GaAs (gallium monoarsenide), defect pair of a gallium vacancy defect and a tellurium-on-arsenic substitution, ground-state configuration in each charge state by HSE06 → defect level E(-1/-2) − Ev, hydrostatic strain with ΔV/V₀ = -1.5% 0.491 eV, defect level E(-1/-2) − Ev, hydrostatic strain with ΔV/V₀ = +1.5% 0.515 eV, thermodynamic transition level -1/-2 above the valence band edge for +2% biaxial strain on (001), in the most stable defect orientation 0.404 eV, CTL (-1/-2) from the valence band edge at -1% strain, [110] uniaxial loading, most favourable orientation 0.459 eV, CTL (-1/-2) from the valence band edge at +1% strain, [110] uniaxial loading, most favourable orientation 0.491 eV
cubic yttrium sesquioxide (Ia-3, cubic), defect pair of interstitial hydrogen and a calcium-on-yttrium substitution, ground-state configuration in each charge state by HSE06 (remark: the supercell may bias an open shell's anisotropy; its two charges lie on unlike sites or axes; not checked against measurements) → defect level E(+1/0) − Ev, hydrostatic strain with ΔV/V₀ = -1.5% 0.358 eV, defect level E(+1/0) − Ev, hydrostatic strain with ΔV/V₀ = +1.5% 0.407 eV, thermodynamic transition level +1/0 above the valence band edge for -2% biaxial strain on (001), in the most stable defect orientation 0.442 eV, thermodynamic transition level +1/0 above the valence band edge for +2% biaxial strain on (001), in the most stable defect orientation 0.397 eV, CTL (+1/0) from the valence band edge at -1% strain, [110] uniaxial loading, most favourable orientation 0.389 eV, CTL (+1/0) from the valence band edge at +1% strain, [110] uniaxial loading, most favourable orientation 0.388 eV
m-zirconium(IV) oxide, defect pair of an oxygen vacancy defect and a lanthanum-on-zirconium substitution, ground-state configuration in each charge state by HSE06 (remark: the supercell may bias an open shell's anisotropy; not checked against measurements) → defect level E(0/-1) − Ev, hydrostatic strain with ΔV/V₀ = -1.5% 4.594 eV, defect level E(0/-1) − Ev, hydrostatic strain with ΔV/V₀ = +1.5% 4.541 eV, (0/-1) charge transition level above the VBM at -2% biaxial strain in the (001) plane 4.713 eV, (0/-1) charge transition level above the VBM at +2% biaxial strain in the (001) plane 4.468 eV, (0/-1) charge transition level above the VBM at -1% strain under uniaxial stress along [100] 4.598 eV, (0/-1) charge transition level above the VBM at +1% strain under uniaxial stress along [100] 4.524 eV